Simulation summary

DFT-LDA run on a parallel bilayer of MoS2 midway between AbA BcB and AbA CaC stacking, at -4% biaxial strain, sites lettered from the bottom, anions in capitals (remark: not checked against measurements) finished: relative energy with respect to AbA BcB stacking = 15.80 meV per unit cell, perpendicular distance between facing atomic planes of neighbouring layers = 3.120 angstrom
optB86b-vdW run on a parallel bilayer of WSe2 midway between AbA BcB and AbA CaC stacking, at +2% biaxial strain, sites lettered from the bottom, anions in capitals (remark: not checked against measurements; sensitive to the choice of valence shells) finished: relative energy with respect to AbA BcB stacking = 17.30 meV per unit cell, perpendicular distance between facing atomic planes of neighbouring layers = 3.284 angstrom
r2SCAN+rVV10 run on bilayer of H-WSTe (Te-W-S from the bottom) on WSe2 with its upper layer shifted 5/6 of the cell's long diagonal from AbA AbA stacking, sites lettered from the bottom, anions in capitals, strained to a common lattice, AbA BcB is at 1/3 (remark: not checked against measurements) finished: relative energy with respect to AbA BcB stacking = 36.11 meV per unit cell, perpendicular distance between facing atomic planes of neighbouring layers = 3.810 angstrom, electrostatic potential jump from the vacuum below to the vacuum above = -1387.9 mV
r2SCAN+rVV10 run on a bilayer of MoSSe (Se-Mo-S from the bottom) on MoSe2 with its upper layer shifted 1/6 of the cell's long diagonal from AbA AbA stacking, sites lettered from the bottom, anions in capitals, strained to a common lattice, AbA BcB is at 1/3 (remark: not checked against measurements) finished: relative energy with respect to AbA BcB stacking = 42.11 meV per unit cell, perpendicular distance between facing atomic planes of neighbouring layers = 3.629 angstrom, electrostatic potential jump from the vacuum below to the vacuum above = -733.1 mV
DFT-LDA run on bilayer of WSSe (Se-W-S from the bottom) on WSe2 in AbA AbA stacking, stacking sequence read from the bottom up, capital letters denote anions, lattice-matched by strain (remark: not checked against measurements) finished: relative energy with respect to AbA BcB stacking = 64.36 meV per unit cell, perpendicular distance between facing atomic planes of neighbouring layers = 3.822 angstrom, electrostatic potential jump from the vacuum below to the vacuum above = -682.8 mV
DFT-LDA run on parallel bilayer of trigonal prismatic WS2 with metal over metal and anion over anion, +2% equibiaxial strain, bottom-up stacking notation, uppercase anions (remark: not checked against measurements) finished: relative energy with respect to AbA BcB stacking = 69.06 meV per unit cell, perpendicular distance between facing atomic planes of neighbouring layers = 3.671 angstrom
HSE06-D3(BJ) on r2SCAN+rVV10 geometries run on AbA-CaC-stacked bilayer of Janus H-MoSTe (Te-Mo-S, bottom to top) on WSe2, stacking sequence read from the bottom up, capital letters denote anions, lattice-matched by strain (remark: not checked against measurements; sensitive to the layer spacing, which this method didn't relax) finished: relative energy with respect to AbA BcB stacking = -11.68 meV per unit cell
DFT-LDA run on a parallel bilayer of MoSe2 on WSe2 in AbA AbA stacking, sites lettered from the bottom, anions in capitals, strained to a common lattice (remark: not checked against measurements) finished: relative energy with respect to AbA BcB stacking = 72.48 meV per unit cell, perpendicular distance between facing atomic planes of neighbouring layers = 3.808 angstrom, electrostatic potential jump from the vacuum below to the vacuum above = -17.7 mV
rev-vdW-DF2 run on parallel bilayer of trigonal prismatic MoSe2 with metal over metal and anion over anion, +1% equibiaxial strain, bottom-up stacking notation, uppercase anions (remark: not checked against measurements; sensitive to the choice of valence shells) finished: relative energy with respect to AbA BcB stacking = 79.74 meV per unit cell, perpendicular distance between facing atomic planes of neighbouring layers = 3.786 angstrom
optB86b-vdW run on a bilayer of H-MoSTe (S-Mo-Te from the bottom) on MoSe2 in AbA CaC stacking, sites lettered from the bottom, anions in capitals, strained to a common lattice (remark: not checked against measurements; sensitive to the choice of valence shells) finished: relative energy with respect to AbA BcB stacking = 8.79 meV per unit cell, perpendicular distance between facing atomic planes of neighbouring layers = 3.066 angstrom
optB86b-vdW run on parallel bilayer of H-MoTe2 midway between AbA BcB and AbA CaC stacking, +2% equibiaxial strain, bottom-up stacking notation, uppercase anions (remark: not checked against measurements; sensitive to the choice of valence shells) finished: relative energy with respect to AbA BcB stacking = 24.71 meV per unit cell, perpendicular distance between facing atomic planes of neighbouring layers = 3.548 angstrom
r2SCAN+rVV10 run on bilayer of MoSSe (Se-Mo-S from the bottom) on WSe2 in AbA AbA stacking, stacking sequence read from the bottom up, capital letters denote anions, lattice-matched by strain (remark: not checked against measurements) finished: relative energy with respect to AbA BcB stacking = 67.03 meV per unit cell, perpendicular distance between facing atomic planes of neighbouring layers = 3.876 angstrom, electrostatic potential jump from the vacuum below to the vacuum above = -740.0 mV
r2SCAN+rVV10 run on bilayer of WSSe (S-W-Se from the bottom) on MoSSe (Se-Mo-S from the bottom) with its upper layer shifted 5/6 of the cell's long diagonal from AbA AbA stacking, sites lettered from the bottom, anions in capitals, strained to a common lattice, AbA BcB is at 1/3 (remark: not checked against measurements) finished: relative energy with respect to AbA BcB stacking = 45.85 meV per unit cell, perpendicular distance between facing atomic planes of neighbouring layers = 3.445 angstrom, electrostatic potential jump from the vacuum below to the vacuum above = 9.4 mV
HSE06-D3(BJ) on r2SCAN+rVV10 geometries run on 0°-aligned heterobilayer with a MoS2 bottom layer, a WS2 top layer and the stacking sequence AbA CaC, stacking sequence read from the bottom up, capital letters denote anions, lattice-matched by strain (remark: not checked against measurements; sensitive to the layer spacing, which this method didn't relax) finished: relative energy with respect to AbA BcB stacking = -1.53 meV per unit cell
HSE06-D3(BJ) on r2SCAN+rVV10 geometries run on parallel bilayer of H-WTe2 on H-MoTe2 in AbA AbA stacking, stacking sequence read from the bottom up, capital letters denote anions, lattice-matched by strain (remark: not checked against measurements; sensitive to the layer spacing, which this method didn't relax) finished: relative energy with respect to AbA BcB stacking = 178.63 meV per unit cell
r2SCAN+rVV10 run on bilayer of MoSSe (Se-Mo-S from the bottom) on MoSSe (S-Mo-Se from the bottom) in AbA AbA stacking, site order: bottom to top, uppercase = anion (remark: not checked against measurements) finished: relative energy with respect to AbA BcB stacking = 64.33 meV per unit cell, perpendicular distance between facing atomic planes of neighbouring layers = 3.877 angstrom
r2SCAN+rVV10 run on bilayer of WSSe (S-W-Se from the bottom) on WSSe (Se-W-S from the bottom) midway between AbA BcB and AbA CaC stacking, site order: bottom to top, uppercase = anion (remark: not checked against measurements) finished: relative energy with respect to AbA BcB stacking = 15.25 meV per unit cell, perpendicular distance between facing atomic planes of neighbouring layers = 3.199 angstrom